formula	symmetry	system	method	remark	result
gaseous CF⁻	-	triplet, anion of: carbon monofluoride	ωB97X-D3(BJ)	-	energy of zero-point vibrations 0.051 eV; harmonic wave number ν̃_harm 827 cm-1
gaseous InCl3(py)	-	name: trichloro(pyridine)indium	ωB97X-D3(BJ)	-	In partial atomic charge (Hirshfeld) 0.53 e; Hirshfeld charge on each Cl atom -0.28 e; Hirshfeld charge on the pyridine ligand 0.32 e
removal of one neutral chlorine atom from gaseous SnCl(OH)⁻ to leave Sn(OH)⁻	-	-	ωB97M-V//ωB97X-D3(BJ)	not checked against measurements	dissociation energy D_0 4.42 eV
indium zinc oxide (amorphous, 1 In per 5 Zn)	-	O atom (bonded to 1 In and 3 Zn; to 4 Zn without the defect; 3.87 Å from the defect) at interstitial H (charge -1; as a hydroxyl; nearest metals In at 2.3 Å, Zn at 2.4 Å, Zn at 2.5 Å, Zn at 2.5 Å and Zn at 2.6 Å)	r2SCAN meta-GGA	not checked against measurements; a learned potential made the glass; metals trap two of the electrons, and in HSE06 such forms are almost never as stable as charge +1; without the cell's charged background, about 0.2 eV higher per unit of positive charge; with the core hole its sign may differ	O 1s binding energy shift in the initial-state approximation, relative to the O mean in the pristine film 0.19 eV; initial-state ΔBE(O 1s) vs. the same atom without the defect 0.00 eV
abstraction reaction RhCl(CO)2 + SiCl3 → Rh(CO)2 + SiCl4 in the gas phase	-	-	ωB97M-V//ωB97X-D3(BJ)	this method missed its lab check on transition metals' reaction enthalpies	H(products) − H(reactants) at 298 K -112.4 kJ/mol; molar Gibbs energy change on reaction at 100 °C and a pressure of 1 bar -101.0 kJ/mol; molar Gibbs energy change on reaction at 200 °C and a pressure of 1 bar -97.9 kJ/mol; molar Gibbs energy change on reaction at 300 °C and a pressure of 1 bar -94.9 kJ/mol; molar Gibbs energy change on reaction at 400 °C and a pressure of 1 bar -91.9 kJ/mol
α-cristobalite SiO2(101) with 4.9 Si-CH3 per nm²	-	etch step (*O)3Si(CH3) + H2O(g) → (*O)3Si(OH) + CH4(g) (H2O replacing CH3), 1.63 nm² cell	r2SCAN+rVV10	-	length of the newly formed Si–O bond in the product 1.63 Å
wurtzite GaN	#186	Cu incorporated on the Ga sublattice, M_tot = 1 μ_B at q = -1, M_tot = 0 μ_B at q = -2	DD-r2SCAN	-	(-1/-2) charge transition level above the VBM 3.24 eV; (-1/-2) charge transition level below the CBM 0.45 eV
the reaction Al(CH3)F2* → AlF2* + CH3* on W(110)	-	-	harmonic transition-state theory on rev-vdW-DF2	this method missed its lab check on barriers; no saddle, as the path falls straight to the products	log10 of the rate constant of the forward reaction in s⁻¹ at 200 °C 13.0; log10 of the rate constant of the forward reaction in s⁻¹ at 300 °C 13.0; log10 of the rate constant of the forward reaction in s⁻¹ at 400 °C 12.9; lg(k_rev/s⁻¹) at 300 °C, site-normalised, unit coverages 9.6; common logarithm of the reaction probability per molecule striking the surface from the gas at 300 °C 0.0
Ta	#229	vacancy-mediated migration of Cu, substitutional on the Ta site, paired with V_Ta	PBEsol on r2SCAN geometries	the same calculation in r2SCAN missed its lab check on differences between solutes	activation energy of diffusion with equilibrium vacancies 3.92 eV; activation energy for diffusion with a frozen-in vacancy concentration 0.65 eV
non-crystalline In–Ga–Zn oxide with [In]:[Ga]:[Zn] = 1:3:2	-	O atom (of a hydroxyl; neighbours Ga at 1.90 Å (which has 4 O), Ga at 1.96 Å (4 O); H at 0.991 Å; 0.99 Å from the defect) at interstitial H (charge -1; as a hydroxyl; nearest metals Ga at 2.4 Å, Ga at 2.5 Å, Ga at 2.5 Å, Ga at 2.7 Å and In at 3.3 Å)	LAK on r2SCAN geometries	such values missed their lab check; a learned potential made the glass; it may ionize in a larger cell; metals trap two of the electrons, and in HSE06 such forms are almost never as stable as charge +1	oxygen-17 quadrupolar coupling C_Q 6.36 MHz; asymmetry parameter of the nuclear quadrupole interaction 0.51
monoclinic O2Zr	#14	H hopping between interstitial positions, path: the lowest for long-range travel within one plane, charge +1	r2SCAN meta-GGA	a rival form or path lies close; not checked against measurements	lowest eigenvalue of the saddle-point elastic dipole tensor relative to the orientation-averaged ground state (positive for lattice expansion) -3.9 eV; middle eigenvalue of ΔP = P_saddle − ⟨P_ground state⟩, with ⟨ ⟩ the average over orientations (positive for lattice expansion) 1.9 eV; highest principal value of the activation elastic dipole tensor (saddle point minus orientation-averaged ground state, positive for expansion) 6.6 eV
B-substituted wurtzite AlN (16.7% cation-site substitution)	-	(0001) film, +1% biaxial strain, one Al40B8N48 SQS, lowest-barrier unconstrained switching path found, 48 f.u.	r2SCAN meta-GGA	not checked against measurements	polarization reversal barrier 72.9 meV per formula unit